| Compound | Space group | System | Theory | Remark | Result | experiment |
|---|---|---|---|---|---|---|
| orthorhombic Mg$_{2}$VO$_{3}$ | Fddd | - | Boltzmann equation in r²SCAN+U | without scattering by spins | κ$_{L}$,max/κ$_{L}$,min at room temperature from the r²SCAN+U phonon BTE 1.32; r2SCAN+U BTE phonon thermal conductivity κ$_{ph}$ in the direction of poorest heat conduction at room temperature 20.24 W/m·K; r2SCAN+U BTE lattice thermal conductivity κ$_{lat}$ at room temperature, averaged over x, y and z 23.92 W/m·K; κ$_{l}$,avg at room temperature and grain size d = 20 nm from r²SCAN+U 6.9 W/m·K | - |
| 2H-Ag | - | (20-21)-oriented surface | DFT-r2SCAN | - | work function 4.28 eV | Ag (phase not stated): work function 4.3 eV (vacuum work function) |
| monoclinic CuAgAsP$_{3}$ | P2$_{1}$/c | - | r²SCAN+rVV10 | - | formation energy from the elements -0.05 eV/atom | - |
| triclinic Ge$_{2}$Po$_{3}$O$_{10}$ | P-1 | - | HSE06, of the electrons alone, at long wavelengths | - | birefringence 0.174; RI 2.217 | - |